Calculated properties

LiCo2O4 in Imma was studied in r²SCAN+U, where its maximum local magnetic moment equals 2.78 Bohr magnetons, its magnetisation μ<sub>0M</sub> equals 0.00 T and its energy gain of the FM state over the most stable alternative spin configuration equals -13.2 meV per magnetic atom.
Within r²SCAN+U, MgNiCo<sub>3</sub>O<sub>8</sub> in R3m, No. 160 (element: Li) is found to have a computed E<sub>g</sub> after Li filling of 1.05 eV.